{"formula": "calcite calcium carbonate", "sg": "No. 167", "xc": "r²SCAN+D4, Reuss's bound, as under hydrostatic pressure", "bulk modulus K [GPa]": 81, "experiment": "bulk modulus = 70 GPa (calcite, from single-crystal elastic constants)"}
{"formula": "Zr2SnC MAX phase", "sg": "P63/mmc", "xc": "rVV10", "bulk modulus K [GPa]": 126}
{"formula": "chalcopyrite cadmium tin arsenide", "sg": "No. 122", "xc": "revPBE+D3", "bulk modulus K [GPa]": 55}
{"formula": "cadmium silicon phosphide chalcopyrite", "xc": "PBEsol, Reuss's bound at 300 K, on the crystal relaxed again in that", "bulk modulus K [GPa]": 81, "experiment": "bulk modulus = 97 GPa (chalcopyrite)"}